First-principles data

We ran transition-state theory on rev-vdW-DF2//r2SCAN+rVV10 on the reaction O-H* + Ru(EtCp)2 → O-Ru(EtCp)* + EtCpH (Ru(EtCp)2 = bis(ethylcyclopentadienyl)ruthenium) at a full inhibitor layer of pivalic acid (bound by tBuCOOH + OH* → C5H9O2* + H2O; 2.8 per nm²), less one molecule per cell, on non-crystalline SiO2 with 4.1 surface OH groups per square nanometer (lateral cell area 1.45 nm², under 10 Pa of gas) (remark: not checked against measurements; an unconfirmed saddle; one patch of a glass that a learned potential made; the separated products may be too high; the slab has a lower form; with estimated vibrations) and found that its log10 of the net rate per site in s⁻¹, ignoring competing reactions (150 °C) is -21.2, its log10 of the net rate per site in s⁻¹, ignoring competing reactions (250 °C) is -16.9 and its log10 of the net rate per site in s⁻¹, ignoring competing reactions (350 °C) is -14.1.
We ran transition-state theory on HSE06-D3(BJ)//r2SCAN+rVV10 on the reaction [C2H3O2]* + MoO2(acac)2 → acac* + [C2H3O2]MoO2(acac) (MoO2(acac)2 = bis(acetylacetonato)dioxomolybdenum) at a full inhibitor layer of acetic acid (bound by AcOH + NH2* → C2H3O2* + NH3; 4.3 per nm²) on a-Si3N4 with 4.3 NH2/nm² and 4.3 NH/nm² (lateral cell area 1.16 nm², under 10 Pa of gas) (remark: not checked against measurements; a higher saddle may lie on the way; from a constrained structure, not a true saddle; its edge-sharing tetrahedra may be unusually reactive; one patch of a glass that a learned potential made; the slab has a lower form; with estimated vibrations) and found that its log10 of the net rate per site in s⁻¹, ignoring competing reactions (150 °C) is -32.4, its log10 of the net rate per site in s⁻¹, ignoring competing reactions (250 °C) is -27.0 and its log10 of the net rate per site in s⁻¹, ignoring competing reactions (350 °C) is -23.4.